Calculated properties

* TiNb6Ga (Amm2): MACE-MPA-0 (machine-learned potential) bulk modulus 159 GPa
* tetragonal InPt5Co4 (P4/mmm, No. 123): DFT (PBEsol) bulk modulus 228 GPa
* RhCo5 (P-62m): PET-OMat-S (machine-learned potential) bulk modulus 147 GPa
* ZrAgSn (Pnma): PET-OMAD-S (machine-learned potential) bulk modulus 107 GPa
* monoclinic TiPt2TeSe5 (Cm, No. 8): DFT (PBEsol) bulk modulus 42 GPa
* Ga2SSe2 (Cc): DFT (PBEsol) bulk modulus 33 GPa
* Ru3Si (Fm-3m): HSE06 hybrid DFT (remark: doubtful: the cell is unstable against strain in DFT) bulk modulus 265 GPa
* MgCuP (P4/nmm): HSE12 bulk modulus 97 GPa
* tetragonal Co4FeRe3 (I4/mmm, No. 139): DFT (PBEsol) bulk modulus 316 GPa
* tetragonal Ga2Co2Ir2FeMn (P-4m2, No. 115): PET-OMat-S (machine-learned potential) bulk modulus 189 GPa
* monoclinic CuAg2FeO4 (P2/m, No. 10): PET-OMat-S (machine-learned potential) (remark: doubtful: it relaxed to a cell whose proportions differ from the given one's by over 8%) bulk modulus 122 GPa
* tetragonal CuSr2LiO4 (P4/mmm, No. 123): SevenNet-l3i5 (machine-learned potential) bulk modulus 81 GPa
* Zr2AgAuHg4 (Amm2): MACE-MPA-0 (machine-learned potential) (remark: doubtful: it relaxed to a cell whose proportions differ from the given one's by over 8%) bulk modulus 92 GPa
* C15 Co2Sc: MACE-MPA-0 (machine-learned potential) bulk modulus 143 GPa
* TaCo2Al5 (I4/mmm): HSE06 hybrid DFT bulk modulus 162 GPa
* LaPtGe2Si (I4mm): HSE06 hybrid DFT bulk modulus 115 GPa
* cubic GaFeMnW (F-43m, No. 216): r2SCAN meta-GGA bulk modulus 270 GPa
* triclinic Ba10N4SeS3 (P1, No. 1): DFT (PBEsol) bulk modulus 33 GPa
* triclinic In3AlY4O12 (P-1, No. 2): MACE-MPA-0 (machine-learned potential) bulk modulus 158 GPa
* tetragonal FeCuSb (P4/nmm, No. 129): r2SCAN meta-GGA bulk modulus 106 GPa
* monoclinic Sn2CdPbSe4 (P2/m, No. 10): DFT (PBEsol) bulk modulus 58 GPa
* monoclinic PtHfSSe3 (Pm, No. 6): r2SCAN+D3(BJ) bulk modulus 39 GPa
* hexagonal Al3Ga2PdLi3 (P-62m, No. 189): DFT (PBEsol) bulk modulus 71 GPa
* orthorhombic Hg4Y2Ba (Immm, No. 71): SevenNet-l3i5 (machine-learned potential) bulk modulus 41 GPa